Simulation summary

Crystal & Space group & System & Method & Result \\
\hline
Zr4Ru & I4/m & - & HSEsol & calculated E_gap 0.0 eV \\
tetragonal B2Fe2Gd & I4/mmm & (100)-oriented surface, film thickness 3.6 Å & PBEsol+SOC & electronic density of states near the Fermi level (within about 0.2 eV) 0.686 states/eV per atom; largest single-site spin moment (m_max) 6.637 μB; largest single-atom μ_orb (magnitude) 0.084 μB \\
tetragonal Pd5Zr3 & P4/mmm & neutral vacancy on the zirconium sublattice (14-fold site), supercell size: 32 atoms & DFT-r2SCAN & mean radial shift ⟨Δr⟩ of the defect's first neighbours (negative if inward) -0.004 angstrom; maximum host-atom displacement 0.447 angstrom \\
Sc5GeS4 & - & (110) film, about 12 Å thick ({210} on the underlying cubic axes) & DFT-PBEsol & calculated E_gap 0.0 eV \\
CsPdCl3 & Ibam & (010) surface, 13.6 Å film & HSE12+SOC & CBM depth below vacuum 3.3 eV \\
cubic AlFeMnNb & F-43m & - & SevenNet-0 (machine-learned potential) & K_0 210 GPa \\
monoclinic Al2Ca6O & C2/m & nitrogen atom occupying an oxygen lattice site, 1 out of 4 & DFT-r2SCAN & electronic density of states near the Fermi level (within about 0.4 eV) 0.732 states/eV per atom \\
Hf3ZrO8 & I-42m & neutral O vacancy (next to 1 Hf and 1 Zr), 24-atom cell, from the pure elements & MACE-MPA-0+D3(BJ) (machine-learned potential) & energy of formation 5.9 eV \\
brookite TiO2 & Pbca & (010) surface, 9.2 Å film & DFT-r2SCAN & ⟨d_NN⟩ 1.855 angstrom; slab thickness d between the centres of the outermost atoms 8.823 angstrom; minimum interatomic distance 1.792 angstrom \\
trigonal C5MoSi2Ti2 & P3m1 & hafnium atom occupying a titanium lattice site (site 1 of 2), 1 out of 8 & PET-OMat-S (machine-learned potential) & substitution energy E_sub 0.0 eV \\
orthorhombic AlO & Immm & - & DFT-r2SCAN & V/N 13 Å³ per atom \\
MgZrAl & - & (10-10) film, about 14 Å thick (on the ordered crystal's own axes), with Si for the outermost Al & DFT-PBEsol & ⟨d_NN⟩ 2.789 angstrom; vertical distance between the top and bottom atoms 11.61 angstrom; separation between a replacement atom and the closest atom in the rest of the thin film 2.703 angstrom \\